Calculated properties

When Mg substituting for Ag (12-fold site) in intermetallic LaAg₈Zn₄ (I4/mmm) (12.5% Mg) is calculated with HSE06, the density of states within about 0.4 eV of the Fermi level is 0.341 states/eV per atom.
When Hg substituting for Al in MnIr3Al2 (P-3m1) (1 in 12) is calculated with r2SCAN, the density of states within about 0.4 eV of the Fermi level is 0.339 states/eV per atom, the spin polarisation near the Fermi level is 53.44 % and the largest spin moment on one atom is 3.822 μB.
We ran PBEsol on a neutral Ga-on-La antisite (8-fold site) in intermetallic La₃YGa₄ (P4/mmm) (32-atom cell) and found that its density of states within about 0.4 eV of the Fermi level is 0.670 states/eV per atom.
We ran r2SCAN+rVV10 on Pb4CdS5 (I4/m) and found that its energy of formation is -0.73 eV per atom.